First-principles data

| compound | system | theory | remark | result |
|---|---|---|---|---|
| freestanding (001)-oriented ZrO₂ thin film 6 cation layers thick, cut from the ferroelectric orthorhombic Pca2_1 phase | polar axis c, with 1 H2O taken up on each face and 1 × (H⁺ taken off on the positive face and H⁺ added on the negative face) per 27 Å² cell | one-shot HSE06 on r²SCAN+rVV10 orbitals and geometries | this method missed its lab check; sensitive to the arrangement of H; the k-mesh can miss a band edge | ionisation energy (from the bulk band edge, polarization's positive face) 7.54 eV; ionisation energy (from the bulk band edge, polarization's negative face) 6.56 eV |
| 8-cation-layer α-Al₂O₃(011̄2) slab (corundum, R3̄c) in vacuum | indexed on a 4.8 × 4.8 × 13.0 Å cell, with 1 H2O taken up on each face per 24 Å² cell | r²SCAN+rVV10 | the same calculation in HSE06 missed its lab check; sensitive to the arrangement of H; the k-mesh can miss a band edge | ionisation energy (from the bulk band edge, mean of both faces) 7.05 eV |
| a free-standing (101) film of 3 cation layers cut from non-polar orthorhombic (Pbcn) HfO2 | indexed on a 4.9 × 5.7 × 5.2 Å cell, bare | HSE06 on r²SCAN+rVV10 geometries | not checked against measurements; the film left that phase as it relaxed, and what it became depends on the search; the k-mesh can miss a band edge | ionisation energy (mean of both faces) 7.79 eV; electron affinity (mean of both faces) 2.25 eV; calculated band gap (counting any surface states) 5.54 eV |
| a free-standing (001) film of 6 cation layers cut from β (C2/m) Ga2O3 | indexed on a 12.2 × 3.0 × 5.8 Å cell, 2×1 cell, with 2 × (O replaced by 2 F) on each face per 37 Å² cell | r²SCAN+rVV10 | not checked against measurements; the k-mesh can miss a band edge | ionisation energy (mean of both faces) 10.30 eV; electron affinity (mean of both faces) 7.02 eV; calculated band gap (counting any surface states) 3.28 eV |
| antipolar Pbca Hf₀.₅Zr₀.₅O₂ (010) slab in vacuum (6 cation layers) | indexed on a 10.0 × 5.2 × 5.1 Å cell, Hf and Zr in alternate planes, with 5 H2O taken up on each face per 51 Å² cell | r²SCAN+rVV10 | not checked against measurements; some molecules are loosely bound and turn easily; sensitive to the arrangement of H; the k-mesh can miss a band edge | ionisation energy (face with the higher vacuum level) 6.08 eV; ionisation energy (face with the lower vacuum level) 5.87 eV; electron affinity (face with the higher vacuum level) 1.59 eV; electron affinity (face with the lower vacuum level) 1.38 eV; calculated band gap (counting any surface states) 4.49 eV |
| free-standing wz-ZnO(0001) (bulk space group P6_3mc, thickness of 6 cation layers) | 2×2 cell, with 2 × (F⁻ added on the positive face and H⁺ added on the negative face) per 36 Å² cell | one-shot HSE06 on r²SCAN+rVV10 orbitals and geometries | not checked against measurements; sensitive to the arrangement of H; the k-mesh can miss a band edge | ionisation energy (polarization's positive face) 7.90 eV; ionisation energy (polarization's negative face) 5.81 eV; electron affinity (polarization's positive face) 5.21 eV; electron affinity (polarization's negative face) 3.12 eV; calculated band gap (counting any surface states) 2.70 eV |
| 4-cation-layer rutile (P42/mnm) TiO₂(110) slab in vacuum | 2×1 cell, with 1 NH3 taken up on each face per 38 Å² cell | one-shot HSE06 on r²SCAN+rVV10 orbitals and geometries | not checked against measurements; sensitive to the arrangement of H; the k-mesh can miss a band edge | ionisation energy (mean of both faces) 6.51 eV |
| a free-standing (001) film of 6 cation layers cut from monoclinic (P21/c) HfO2 | 2×1 cell, bare, doped with 2 Y for Hf and 1 O vacancy per 53 Å² cell, dopants in the outermost cation layer | r²SCAN+rVV10 | not checked against measurements; the k-mesh can miss a band edge | ionisation energy (face near the dopants) 6.65 eV; ionisation energy (far face) 7.35 eV; electron affinity (face near the dopants) 2.64 eV; electron affinity (far face) 3.34 eV; calculated band gap (counting any surface states) 4.01 eV |
| free-standing wz-GaN(101̄0) (bulk space group P6_3mc, thickness of 8 cation layers) | bare | r²SCAN+rVV10 | not checked against measurements; the k-mesh can miss a band edge | ionisation energy (mean of both faces) 5.93 eV; electron affinity (mean of both faces) 3.92 eV; calculated band gap (counting any surface states) 2.01 eV |
| free-standing (1̄11) slab of monoclinic (P21/c) ZrO₂ with 6 cation layers | bare, doped with 2 Y for Zr and 1 O vacancy per 44 Å² cell, dopants in the outermost cation layer | one-shot HSE06 on r²SCAN+rVV10 orbitals and geometries | not checked against measurements; the k-mesh can miss a band edge | ionisation energy (face near the dopants) 6.55 eV; ionisation energy (far face) 7.60 eV; electron affinity (face near the dopants) 1.48 eV; electron affinity (far face) 2.52 eV; calculated band gap (counting any surface states) 5.07 eV |
| 5-cation-layer rutile (P42/mnm) SnO₂(100) slab in vacuum | bare | one-shot HSE06 on r²SCAN+rVV10 orbitals and geometries | not checked against measurements; the k-mesh can miss a band edge | ionisation energy (mean of both faces) 9.16 eV |
| free-standing (100) film of 4 cation layers cut from body-centred tetragonal (P42/mnm) AlN | indexed on a 5.3 × 5.3 × 3.1 Å cell, bare | HSE06 on r²SCAN+rVV10 geometries | this method missed its lab check; the k-mesh can miss a band edge | ionisation energy (from the bulk band edge, mean of both faces) 6.62 eV |